Simulation summary

Q: What does r2SCAN+rVV10 give for BaAtCl [Pnma]?
A: The energy above hull (E_hull) is 0.0 meV atom⁻¹, the mass density is 5.92 g/cc and the energy of formation including the spin-orbit interaction is -2.394 eV atom⁻¹.